{"formula": "Sn7PdSr16O32(101) surface", "sg": "No. 10", "xc": "r2SCAN meta-GGA", "surface energy [J m-2]": 1.05}
{"formula": "α-gallium oxide", "xc": "r2SCAN meta-GGA", "ΔEf [eV atom⁻¹]": -2.07, "expt.": "Ga2O3 (β, C2/m): formation enthalpy -260.3 kcal/mol (298 K)"}
{"formula": "Ni2PaLaSi2", "sg": "No. 164", "xc": "r2SCAN meta-GGA", "mean E_vac for a set of vacancies [eV]": 2.33}
{"formula": "Sc2NbAlC2", "sg": "P63/mmc", "xc": "r2SCAN meta-GGA", "density [g/cm³]": 4.33, "decomposition energy ΔEd (compound minus competing phases) [meV/atom]": 30, "cohesive energy Ec [eV atom⁻¹]": 6.22, "DOS at the Fermi level [per eV per atom]": 0.37}